Task: estimate the rSCAN result for Ga₂AlAs₃ (I4̄m2, No. 119).
Answer: conduction-band effective mass 0.08 m0

Task: estimate the r2SCAN meta-GGA result for Ge₉Si (I4̄m2, No. 119).
Answer: conduction-band effective mass 0.13 m0

Task: estimate the r2SCAN+D3(BJ) result for Mg₂CdZn₃O₆ (Cm, No. 8) (-2.25% [001] uniaxial strain, lateral dimensions fixed).
Answer: conduction-band effective mass 0.25 m0

Task: estimate the r2SCAN+rVV10 result for B6O (R-3m) (+1.6% uniaxial strain along [1-100], other dimensions held).
Answer: conduction-band effective mass 0.33 m0

Q: What does DFT (PBE) give for GaAlO₃ (Cm, No. 8) ((001)-plane biaxial strain: +0.8%)?
A: The conduction-band effective mass is 0.30 m0.

Q: What does r2SCAN meta-GGA give for GeSi₂ (C2/m, No. 12) (under uniaxial strain of +3% in the [100] direction)?
A: The conduction-band effective mass is 0.22 m0.

Q: What does GLLB-SC give for Mg₄TeSe₃ (P4̄3m, No. 215)?
A: The conduction-band effective mass is 0.28 m0.

Task: estimate the LAK result for In₃Al₂Sb₅ (I4̄m2, No. 119).
Answer: conduction-band effective mass 0.04 m0

Task: estimate the DFT (PBEsol) result for Ge₃Si₃N₈ (C2, No. 5) ((001)-plane biaxial strain: +3%).
Answer: conduction-band effective mass 0.32 m0

Q: What does DFT (PBEsol) give for thortveitite (Sc₂Si₂O₇) (C2/m, No. 12) ((001)-plane biaxial strain: +2%)?
A: The conduction-band effective mass is 2.03 m0.

Q: What does PBE+D3 give for Li₅PH₂ (P4/mmm, No. 123)?
A: The conduction-band effective mass is 0.47 m0.

Task: estimate the DFT-LDA result for BaSrZr₂O₆ (Pmm2, No. 25).
Answer: conduction-band effective mass 0.55 m0

Q: What does AM05 give for a two-dimensional (2D) nanosheet of Cd₃ZnCl₈?
A: The conduction-band effective mass is 0.50 m0.

Task: estimate the AM05 result for KAuS (Cmcm, No. 63) (-2.4% [001] uniaxial strain, lateral dimensions fixed).
Answer: conduction-band effective mass 0.49 m0

Q: What does DFT-LDA give for HfZrO4 (P21/c) (remark: doubtful)?
A: The conduction-band effective mass is 0.74 m0.

Task: estimate the PBE+D3(BJ) result for Al₂SeS (P6̄m2, No. 187) (constrained to the Ga₂SeS lattice).
Answer: conduction-band effective mass 0.46 m0

Q: What does DFT (PBEsol) give for La₄LuSc₃O₁₂ (P1̄, No. 2) ([010], [100] shear strain component = +3%)?
A: The conduction-band effective mass is 1.37 m0.

Q: What does revPBE+D3(BJ) give for RbLi₆BiO₆ (R3̄m, No. 166) (constrained to the KLi₆BiO₆ lattice)?
A: The conduction-band effective mass is 0.49 m0.

Q: What does LDA+U give for ZnHfO3 (R3c)?
A: The conduction-band effective mass is 0.40 m0.

Q: What does PBE+D3(BJ) give for PtSn₃S₅Se₃ (Pm, No. 6)?
A: The conduction-band effective mass is 0.57 m0.

Task: estimate the PBE+D3(BJ) result for LuNbP₂I₂ (Pm, No. 6) ((100)-plane biaxial strain: +3%) (remark: doubtful).
Answer: conduction-band effective mass 1.10 m0

Q: What does DFT (PBEsol) give for Sr₂HfTiO₆ (I4/m, No. 87) (remark: doubtful)?
A: The conduction-band effective mass is 0.77 m0.

Q: What does revPBE give for ZrSiC₂ (P6₃mc, No. 186)?
A: The conduction-band effective mass is 0.48 m0.

Task: estimate the AM05 result for AuBr (I4₁/amd, No. 141) (pressurized to 2 GPa).
Answer: conduction-band effective mass 0.15 m0